ZnLiKTe2 (I-4m2) by PET-OMAD-S (machine-learned potential) -> formation enthalpy -0.8 eV/atom
Mo5Al (Cmmm) by PET-OMat-S (machine-learned potential) -> V/N 16 Å³/atom
MgBa2SeO6 (Fm-3m), +2.4% biaxial strain parallel to (001) by r²SCAN -> median of the energy distribution of optical transitions 9.783 eV, total energy per atom referenced to zero strain 7.797 meV/atom, direction-averaged in-plane stress σip (positive for tension) 4.208 GPa
TiSn2O6 (P-31m), P-31m order with 33% unlike pairs by rigid-ion Morse (force field) -> V/N 11 Å³/atom
HfSn4S8Se2 (C2/m), -1.5% biaxial strain in the (001) plane by r²SCAN+D3(BJ) -> V/N 23 Å³/atom
infinite-layer NiYO2 by LDA (VWN) (remark: doubtful) -> max. atomic spin moment ms 0.000 μ_B
Al3CuRh4 (R-3m), +0.5% uniaxial strain parallel to [1-100] by r²SCAN -> D(E) averaged from about 0.2 eV below to about 0.2 eV above EF 0.347 states/eV per atom, total energy per atom referenced to zero strain 0.278 meV/atom, stress along the uniaxial loading direction (positive for tension) 1.365 GPa
AlSc4YN6 (P3m1) by MACE-MPA-0 (machine-learned potential) -> formation enthalpy -1.7 eV/atom
Ti4PbZnN2 (P-6m2) by r²SCAN -> D(E) averaged from about 0.2 eV below to about 0.2 eV above EF 0.571 states/eV per atom
Mo2IrO6 (P-3m1), at 5 GPa by HSE (remark: not the ground state) -> D(E) averaged from about 0.2 eV below to about 0.2 eV above EF 0.114 states/eV per atom, spin polarisation in the vicinity of the Fermi level 7.83 %, max. atomic spin moment ms 1.423 μ_B
ordered Hf0.5Ti2.5C2 (P3m1), pressure: 12 GPa by HSE -> computed energy gap 0.0 eV
Ga2Al3O8 (C2/m) by GGA-PBEsol -> V/N 10 Å³/atom